First-principles data

crystal & symmetry & method & remark & energy relative to the composition-weighted average of KBiSSe and KSbSSe in their Cm forms [meV atom⁻¹] \\
\hline
K4Bi3SbS4Se4 & Cm & r²SCAN & doubtful: it includes the strain energy of another functional's geometry & 1.859 \\